1. CH₃CC_ads → CH₂CC_ads + H_ads on aluminum-terminated theta-phase CuAl₂(001): rev-vdW-DF2 (remark: not checked against measurements; the surface itself rearranges) surface reaction energy ΔE, each adsorbate in its own cell 0.04 eV
2. aqueous conversion of [Ga(C2H8N2)(H2O)4]³⁺ (octahedral, singlet, ligand bound by 2 amine N) to [Ga(C2H9N2)(OH)(H2O)4]³⁺ (octahedral, singlet, ligand bound by 1 amine N, protonated at amine N), balanced by liquid water; ligand, in any protonation state: ethylenediamine: ωB97M-V/SMD//B3LYP-D4 with 12 explicit outer waters and a learned potential's vibrations (remark: not checked against measurements; unsure by about 10 kJ/mol) ΔG°(25 °C) 22.0 kJ mol⁻¹
3. Cl-substituted m-ZrO₂(-111), initially bare, with 5.3 O per nm² removed and 2 Cl added for each, reaction O(surface) + 2 HCl(g) → 2 Cl(surface) + H2O(g), 1.33 nm² cell: rev-vdW-DF2//r²SCAN+rVV10 (remark: not checked against measurements; a rebuilt layer, which a real surface needn't reach) mean differential reaction energy over the range from zero to this coverage -0.99 eV, average reaction energy from 3.0 per nm² to this coverage -0.19 eV
4. Mo(110), with half a layer of O in threefold hollows (2×1), Zn atom (bonded to 2 C, and to 3 Mo of the surface) of intact adsorbed ZnEt2, coverage 0.89 per nm²: PBEsol ΔSCF on r²SCAN+rVV10 geometries (remark: its lab check passed, but had no case like this; its calibration, in a metal, may not carry over; at best metastable, as a reacted form is lower) Zn 2p3/2 core-level binding energy relative to EF (calibrated against one experimental peak) 1021.22 eV